First-principles data

* ordered GeSe0.25S0.75 (P-1), interstitial phosphorus atom (P_i), ordered alloy: r2SCAN+rVV10 distance between P and its nearest neighbor S in the +3 charge state 2.10 Å, distance between P and its nearest neighbor S in the +1 charge state 2.09 Å, distance between P and its nearest neighbor S in the -1 charge state 2.04 Å